DFT results

## wurtzite InSb, (10-10) slab, 12.0 Å thick
DFT (PBE) results
electron affinity: 3.71 eV
measured: InSb (F-43m): electron affinity 4.59 eV (300 K)

## LaAgOS in P4/nmm, (100) surface, 12.3 Å film
DFT (r2SCAN) results
electron affinity: 2.64 eV

## SnGeSSe, sheet
rev-vdW-DF2 results
remark: doubtful
electron affinity: 3.51 eV

## orthorhombic Cd$_{3}$SeTe$_{2}$ in Imm2, no. 44, (010) slab, 13.5 Å thick
DFT (PBEsol) results
electron affinity: 4.27 eV

## Ga2SeS in P-3m1, sheet, 3 layers
r2SCAN+D3(BJ) results
remark: doubtful
electron affinity: 3.96 eV

## trigonal Ga$_{3}$InAs$_{2}$Sb$_{2}$ in P3m1, no. 156, (11-20) slab, 6.4 Å thick
DFT (PBE) results
electron affinity: 4.46 eV

## diamond-cubic Ge in Fd-3m, no. 227, (111) slab, H-passivated thin film, t = 16.4 Å
DFT (LDA) results
electron affinity: 3.43 eV

## monoclinic SnMg$_{2}$Br$_{6}$ in C2/m, no. 12, sheet, 1-layer slab
PBE+D3(BJ) results
electron affinity: 3.41 eV